Simulation summary

Within rigid-ion Morse (force field), ordered Ba0.5Ca0.5ZrO3 (Imm2, no. 44) ([001]–[010] shear strain: +4.5%) is found to have an E(ε) − E(0) of 6.589 meV per atom and a shear stress σ_s of 3.344 GPa.
W2SeTe3 (P3m1) (-0.8% biaxial strain in the (0001) plane) was studied in PBE+D3(BJ), where its V/N equals 22.8 Å³ per atom.
LaY2AlO6 (Pmn21, no. 31) was studied in MACE-MPA-0 (machine-learned potential), where its minimum optical phonon frequency ω_min at the Γ point (imaginary modes negative) equals 46.17 cm-1.
Within PBE+D3(BJ), ordered GaTe0.25Se0.75 (P3m1, no. 156) is found to have a V/N of 25.7 Å³ per atom.